Computed values

According to DFT-r2SCAN, Ge4SnSiN8 in R3m, no. 160 has an electron effective mass of 0.42 m_e.
At the PET-MAD-S 1.6 (machine-learned potential) level, the ordered PbS0.5Se0.5(11-20) surface in R-3m, no. 166 (film 6.5 angstroms in thickness) shows a surface energy of 0.61 J/m2.